First-principles data

Q: What does HSE06-D3(BJ)//r2SCAN+rVV10 give for the reaction Hf* + 4 F* + 2 SiBr4(g) → Hf vacancy + HfF2Br2(g) + 2 SiFBr3(g) at a top Hf atom (originally bonded to 6 F; already out on the surface, 6.3 Å from its lattice site) on fluorinated monoclinic HfO2(-111), with 18.3 F per nm² (in a rebuilt form of the surface, 1.31 nm² cell) (remark: r2SCAN+rVV10 missed its lab check on which materials etch; the surface has many rebuilt forms, and lower ones may exist; the surface is metastable, as it has a lower form)?
A: The ΔE_overall per atom removed is 1.87 eV.

Task: estimate the HSE06-D3(BJ)//r2SCAN+rVV10 result for the etch reaction SnF4(s) + CH3SH(g) → SnF3(SCH3)(g) + HF(g) of bulk solid SnF4 (space group I4/mmm) (remark: only r2SCAN+rVV10 has a lab check's verdict).
Answer: ΔE_overall per atom removed 1.29 eV